Computed values

## L12 Fe₃Ga, biaxial ε_∥ = -2%, (001) plane
HSE03 results
total magnetic moment per atom: 2.11 μB/atom

## La₂Co₂O₃S₂ [#139]
optB88-vdW results
remark: not the ground state
total magnetic moment per atom: 0.59 μB/atom

## BaRuPb₂O₆ [#148], at the lattice parameters of CaRuPb₂O₆
revTPSS results
total magnetic moment per atom: 0.14 μB/atom

## rhombohedral BiFeO3 [R3c], -1.5% uniaxial strain along [0001]
mBJ results
total magnetic moment per atom: 0.00 μB/atom
measured: BiFeO3 (perovskite): saturation moment per atom = 0.01 μB (in a saturating field, 5 K, weak ferromagnetism of canted antiferromagnet, epitaxial film, SQUID magnetometry)